First-principles data

With DD-PBE0 on HSE06 geometries, we obtain for the (Cu_Zn + V_Zn) complex in wurtzite ZnO (charge state +1, total spin 2, approximate point group C1) (remark: the ground state is unsure; sensitive to the k-mesh) an integrated spin density summed over all Cu sites of 0.98 electrons, an integrated spin density summed over all O sites of 2.95 electrons and an integrated spin density summed over all Zn sites of 0.07 electrons.
With ωB97M-V/SMD//B3LYP-D4, we obtain for the aqueous cleavage of the Si-O bond of Si(OPO(OH)2)(OSiH3)2-OSiH3 (a cluster model of SiO2) by HF2⁻ (3 additional explicit water molecules, 1 M etchant, associative mechanism) (remark: this method missed its lab check) a G_rel of the product complex (25 °C, reference: infinitely separated reactants) of -16.0 kJ/mol.
With optB88-vdW//rev-vdW-DF2, we obtain for atomic Cl overlayer on the Al-Ir co-terminated (110) face of IrAl (supercell area of 1.02 nm²) (remark: not checked against measurements) an adsorbate formation energy averaged over the layer, 8.8 nm⁻², with the chemical potential set by Cl2(g) of -1.79 eV and an adsorbate formation energy averaged over the layer, 11.7 nm⁻², with the chemical potential set by Cl2(g) of -1.39 eV.
Calculations on the point defect Co_W in 2H-WSe2 with DD-RSH-CAM (remark: less sure for a partly filled d or f shell; this method missed its lab check) yield a charge-state transition level (−/0) referenced to the VBM of 0.54 eV, a charge-state transition level (−/0) under the CBM of 0.97 eV, a charge-state transition level (2−/−) referenced to the VBM of 0.99 eV and a charge-state transition level (2−/−) under the CBM of 0.52 eV.
Calculations on polar orthorhombic (Pca21) ZrO2 with Lu on 6.25% of the cation sites and Ta on 6.25% of the cation sites (zero stress, one Zr28Lu2Ta2O64 SQS supercell, coherent switching, oxygen moving across the cation planes, Pbcm pathway) with HSE06 on r2SCAN+rVV10 geometries yield a calculated band-gap energy (at the transition state) of 5.23 eV.
Calculations on interstitial H in 2H-MoS2 (P63/mmc) (2H polytype, at the measured lattice, charge 0, Cs symmetry, local vibrational mode: the 2nd highest of 3, a bend or wag of H across its bond to S) with r²SCAN yield a mode kinetic energy fraction on the defect H of 0.94, a normalized kinetic energy distribution (KED) weight in the mode for a neighboring S atom 1.40 Å away from the defect's H of 0.05 and an angle of the mode eigenvector to the crystallographic c axis at the defect's hydrogen atom of 44 deg.
Calculations on the reaction CoCp(CO)* → Co(CO)* + (Cp)* on Co/Si-terminated CoSi(100) with optB88-vdW//rev-vdW-DF2 (remark: this method puts whole depositions too far uphill) yield a reaction energy E_rxn, non-interacting separate adsorbates of 0.84 eV.
Calculations on the dipolar dissociation (DD) channel e⁻ + InF2Cl → Cl⁻ + [InF2]⁺ + e⁻ (gas phase) with CCSD(T)//ωB97X-D3(BJ) (remark: not checked against measurements) yield a thermodynamic threshold energy at 0 K of 9.10 eV.
Calculations on the gas-phase dissociative electron attachment e⁻ + In(vinyl) → In⁻ + C2H3 with r2SCAN-D4//ωB97X-D3(BJ) (remark: not checked against measurements; an atom's spin-orbit lowering may be too small) yield a thermodynamic threshold energy at 0 K of 1.93 eV.
Calculations on OH⁻-induced rupture of the Si–H bond of Si(OH)F2-H in aqueous media (3 additional explicit water molecules, 1 M etchant, associative mechanism) with LC-ωPBE-D3(BJ)/SMD//B3LYP-D4 (remark: this method missed its lab check) yield a Δ‡G at 25 °C (greatest increase from the reactants or any preceding local minimum) of 75.2 kJ/mol and a log10 of the pseudo-first-order Eyring rate constant per bond in s⁻¹ at 25 °C and 1 mol/L etchant of -0.4.
With RPBE//rev-vdW-DF2, we obtain for Cr23C6-type Co23B6 (remark: a lower electronic state may exist; only collinear orders in a small cell were searched) a net magnetisation per formula unit of 28.43 μB and a maximum local magnetic moment of 1.93 μB.
With HISS, we obtain for extra H atom at an interstitial site near the amorphous HfO2/amorphous Al2O3 interface (depth of 4.5 Å in amorphous HfO2 from interface 2, 1 O neighbor(s) in charge state +1, 2 Hf neighbor(s) in charge state -1) (remark: one site in one model; not converged with the cell's size; the same calculation in HSE06 missed its lab check) a thermodynamic charge-state transition energy (+1/-1) measured from the valence band top of amorphous HfO2 of 4.01 eV.
With r2SCAN on r2SCAN+rVV10 geometries, we obtain for an N atom (bonded to H and 2 C, and to Ir of the surface) of intact adsorbed pyrrole on Ir(111) slab with a p(2×2) array of O adatoms in threefold fcc positions (¼ monolayer) (θ = 0.98 nm⁻²) (remark: a bond of the surface opens) a ground-state Bader charge of N of -1.04 e, a final-state partial charge on N from Bader analysis, including the charge of the core hole of -1.15 e and an increase in the adsorbate's Bader electron population with the core hole (an overestimate of the charge transfer) of 0.73.
Calculations on the gas-phase dissociative ionization e⁻ + SiCl(NMe2) → Si(NMe2) + Cl⁺ + 2 e⁻ with r2SCAN-D4//ωB97X-D3(BJ) (remark: not checked against measurements) yield a thermodynamic threshold energy at 0 K of 17.49 eV.
With rev-vdW-DF2, we obtain for solid TiBr4 (molecular crystal, space group Pa-3, 8 formula units per primitive cell) (remark: this method missed its lab check on differences between like compounds) a change in zero-point vibrational energy (ZPVE) upon sublimation of -1.3 kJ/mol.
Calculations on the reaction C6H9* + H2O → hexyne + OH* at a full inhibitor layer of 3-hexyne (bound by hexyne → C6H9* + ½ H2; 2.7 per nm²) on clean (111) surface of copper (surface cell area 1.48 nm²) with r2SCAN+rVV10 yield a H–C separation at the saddle point for the bond that forms of 1.45 angstrom, a dTS(O–H) of the bond cleaved in the reaction of 1.18 angstrom, a C-Cu interatomic distance at the TS geometry (min. of 7 bonds broken in the reaction) of 2.03 angstrom, a longest of the 7 scissile C–Cu bond lengths in the TS geometry of 2.68 angstrom, a lower limit of the transition-state imaginary frequency of 1241 1/cm and a zero-point energy correction to the transition-state energy relative to the separated reactants of -0.04 eV.
Calculations on the gas-phase dissociative electron attachment e⁻ + (CF3)2CO → CF3C(O)CF2⁻ + F (parent molecule: hexafluoroacetone) with r2SCAN-D4//ωB97X-D3(BJ) (remark: not checked against measurements) yield a thermodynamic threshold energy at 0 K of 2.28 eV.
With ωB97M-V/SMD//B3LYP-D4, we obtain for the B-O bond-breaking reaction in wet etching of borosilicate glass (modeled as a B(OH)F-OSi(OH)3 cluster) by aqueous OH⁻ (3 additional explicit water molecules, 1 M etchant, associative mechanism) (remark: this method missed its lab check) a reactant-complex free energy at 25 °C, referenced to the free reactants of -31.1 kJ/mol, a G_rel of the B–O bond-forming, H-transfer transition state TS1 (25 °C, zero at separated reactants) of -13.9 kJ/mol, a Gibbs free energy change for forming the intermediate adduct from the separated reactants at 25 °C of -71.4 kJ/mol, a Gibbs energy of the B–O cleavage transition state (TS2) at 25 °C measured from the reactants at infinite separation of -7.5 kJ/mol and a G_rel of the product complex (25 °C, reference: infinitely separated reactants) of -61.0 kJ/mol.
Calculations on the etch step NF3(g) → F (on 1 Ti) + NF2 (on 1 Ti), where the NF2 is held only through its F, with no bond from its N to the surface (NF3 breaking its N-F bond) on bare tetragonal SrTiO3(001), TiO2-ended (1.21 nm² cell) with transition-state theory on RPBE//r2SCAN+rVV10 (remark: not checked against measurements; its electronic state is in doubt) yield a log10 of the rate of passing over the activation barrier in s⁻¹ per available site, gas reactant at 1 Torr, 25 °C of -4.4, a log10 of the rate of passing over the activation barrier in s⁻¹ per available site, gas reactant at 1 Torr, 250 °C of -1.3 and a log10 of the rate of passing over the activation barrier in s⁻¹ per available site, gas reactant at 1 Torr, 600 °C of 0.5.
With r²SCAN, we obtain for a Ga atom (bonded to 5 O; 3.48 Å from the defect) at an O vacancy (charge +2; the missing O was bonded to 1 In and 2 Ga; nearest metals Ga at 1.7 Å, Ga at 1.9 Å, In at 2.2 Å, In at 3.2 Å and Ga at 3.5 Å) in In-Ga-O in the amorphous phase (In:Ga at. ratio 1:2) (remark: not checked against measurements; a learned potential made the glass; without the cell's charged background, about 0.2 eV higher per unit of positive charge; with the core hole its sign may differ) a Ga 1s BE shift (initial state only) vs. mean Ga BE of the defect-free film of 0.08 eV and a change in the atom's initial-state Ga 1s binding energy on introducing the defect of -0.11 eV.
Calculations on the (N_C + P_Si) complex in 4H-SiC (P63mc) (lowest-energy configuration for each charge state) with HSE (remark: the pair may not be bound; not checked against measurements) yield a change in defect formation energy at -1.5% volumetric strain under hydrostatic deformation, charge state +2, Fermi level at the VBM of -104 meV, a change in defect formation energy at +1.5% volumetric strain under hydrostatic deformation, charge state +2, Fermi level at the VBM of 103 meV, an E_form(ε_biax = -2%) − E_form(ε_biax = 0), (001) plane, q = +2, EF = EV of -89 meV, an E_form(ε_biax = +2%) − E_form(ε_biax = 0), (001) plane, q = +2, EF = EV of 404 meV, an E_form(ε = -1%) − E_form(ε = 0), uniaxial σ ∥ [100], q = +2, EF = EV, lowest-energy orientation of 87 meV and an E_form(ε = +1%) − E_form(ε = 0), uniaxial σ ∥ [100], q = +2, EF = EV, lowest-energy orientation of 117 meV.
Calculations on Al segregated at the Σ5 (310)[001] symmetric tilt grain boundary in fcc Rh (one impurity atom per 0.91 nm²) with r²SCAN (remark: not checked against measurements) yield an E(solute at its as-cleaved free-surface site) − E(solute on a substitutional site in bulk Rh) of -0.06 eV.
Calculations on O atom adsorbed on the clean Pt(111) surface (θ = 0.94 nm⁻²) with rev-vdW-DF2 (remark: the same calculation in r2SCAN+rVV10 missed its lab check) yield an E_ads (negative for stable adsorption) of -4.39 eV and an E_ads (vs. ½ O2) of -1.31 eV.
With transition-state theory with Eckart tunneling on PBE0-D3(BJ)//ωB97X-D3(BJ), we obtain for the gas-phase silylation Rh(hfac)(CO)2 + Si2H6 → Rh(SiH3)(CO)2 + SiH3OC(CF3)(CHC(CF3)(O)) (hfac: hexafluoroacetylacetonate) (remark: not checked against measurements) a log10(k∞/cm³ molecule⁻¹ s⁻¹) at 100 °C of -28.1, a log10(k∞/cm³ molecule⁻¹ s⁻¹) at 200 °C of -25.3, a log10(k∞/cm³ molecule⁻¹ s⁻¹) at 300 °C of -23.4 and a log10(k∞/cm³ molecule⁻¹ s⁻¹) at 400 °C of -22.1.